First-principles data

crystal, symmetry, method, result
Y3Co2Pt, #123, r²SCAN, reflectance (450 nm) 46 %; reflectance (550 nm) 49 %; reflectance (633 nm) 52 %; reflectance (650 nm) 52 %
HfNbNi14, #123, r²SCAN, states at Fermi level with spin-orbit coupling 0.70 per eV per atom; cohesive energy with spin-orbit coupling 4.91 eV/atom
C30H24Cl2CuN4O2, #2, r2SCAN+rVV10, electron density of states mass 6.1 m_e; effective density of conduction states at 300 K 3.8e+20 per cm³; distance to the next conduction band of its spin 0.00 eV; distance to the conduction bottom of the other spin 0.02 eV; hole mass 8.5 m_e; hole density of states mass 4.0 m_e
CsNaTiS3, #15, r2SCAN+rVV10, electron density of states mass 1.8 m_e; effective density of conduction states at 300 K 6.1e+19 per cm³; distance to the next conduction band 0.63 eV; hole mass 1.1 m_e; hole density of states mass 2.0 m_e; effective density of valence states at 300 K 7.1e+19 per cm³